Computed values

PBEsol on r²SCAN geometries predicts that Pt on Ta's site in Ta4N3 in I4/mmm (vacancy-ordered rock-salt structure, the lowest of the inequivalent sites) (remark: not checked against measurements) has a dissolution energy of Pt with elemental bulk Pt and Ta as reference states of 2.63 eV.
ωB97M-V//r²SCAN+rVV10 predicts that the reaction Hf* + 4 F* + 4 CH3OH(g) → Hf(OCH3)4(g) + 4 HF(g) at the added Hf atom (originally bonded to 6 F) on HfF₄(100) + 1 HfF₄ unit (1.52 nm² cell) (remark: r2SCAN+rVV10 missed its lab check on which materials etch) has a ΔE_rxn per atom removed (overall reaction) of 3.94 eV.
r²SCAN+rVV10 predicts that the band of the O-H stretch of hydrogen-bonded OH bonded to Si (one mode per cell) at the reacting site before the step O-MoOCl3* + H2O → O-MoOCl2(OH)* + HCl (earlier: MoOCl4 binds at O-H and loses Cl as HCl) on (101)-oriented alpha-cristobalite SiO₂ with 4.9 Q3 Si-OH surface sites per nm² (1.6 nm² cell) (remark: such values missed their lab check in r2SCAN+rVV10; rough for a hydrogen-bonded group) has an anharmonic vibrational frequency in the Morse approximation of 3460 1/cm.
harmonic transition-state theory on rev-vdW-DF2 predicts that the reaction IrO(Cp)* → IrO* + (Cp)* on Ir(211) (remark: this method missed its lab check on barriers; an adsorbate's ring lies on the surface, and has nearly left its metal; no saddle, as the path falls straight to the products) has a log10 of the forward rate coefficient in s⁻¹ at 200 °C of 13.0, a log10 of the forward rate coefficient in s⁻¹ at 300 °C of 13.1 and a log10 of the forward rate coefficient in s⁻¹ at 400 °C of 13.1.